At the PBE+D3(BJ) level, a sheet of 3R-NbS2 in R3m (2 layers) shows a cleavage energy of 0.57 J/m².